Computed values

[rev-vdW-DF2] Ni/β-Si3N4(0001) (single adatom, clean surface), no chemical reaction with the support (remark: the same calculation in r2SCAN+rVV10 missed its lab check; the program warned about an electronic state; the surface is metastable, as it has a lower form): −E_ads, relative to the free atom (positive for stable adsorption) = 4.53 eV